formula  symmetry  case  method  remark  result
GeSi2  P21/m, #11  -  DFT-r2SCAN  -  calculated widest gap near the Fermi level 0.682 eV; calculated gap between filled and empty levels 0.682 eV
RhPtPdSn  Pmmm, #47  point defect Pd_Pt^0, cell size N_atoms = 32  DFT-r2SCAN  -  mean outward shift of the defect site's first shell of neighbours -0.001 Å; largest shift of a host atom 0.013 Å
Hf3ZnO(110) slab  Cmcm, #63  9.6 Å thick layer  DFT-HSE06  doubtful: it includes the strain energy of another functional's geometry  surface energy 2.06 J/m2
MoMn2Ga(110) slab  P4/mmm, #123  6.3 Å thick layer  WC  doubtful  calculated band gap 0.00 eV
CdZnTe2  P1  Mg substituting for Zn (site 3 of 4), 1 in 8  CAM-B3LYP  -  calculated widest gap near the Fermi level 4.225 eV; calculated gap between filled and empty levels 4.225 eV
CsKSb3  Fmmm  rubidium substitutional on potassium, 1-in-6 replacement  rev-vdW-DF2  -  calculated gap between filled and empty levels 0.000 eV
Y2CuGa(110) slab  Fm-3m, #225  9.9 Å thick layer  DFT-r2SCAN  -  work function 3.50 eV
Y4SiAs2Se(100) slab  I-4m2, #119  5.7 Å thick layer  DFT-r2SCAN  -  mean distance to the nearest neighbour 2.865 Å; distance between the film's outermost nuclei 3.137 Å; shortest distance between two atoms 2.827 Å
BaCrS2  P4/nmm  (100) surface, 6.8 Å film  DFT-HSE06  doubtful: it includes the strain energy of another functional's geometry  surface energy 0.60 J/m2
HfTa2N  P4/nmm, #129  point defect Mo_Hf, site fraction 1/8  DFT-HSE06  -  density of states within about 0.4 eV of the Fermi level 0.469 states/eV per atom
AuAg14Bi  Amm2, #38  -  BLYP  -  density of states within about 0.4 eV of the Fermi level 0.290 states/eV per atom
SrPtTe  Cmcm  -  DFT-r2SCAN  -  volume 26.6 Å³/atom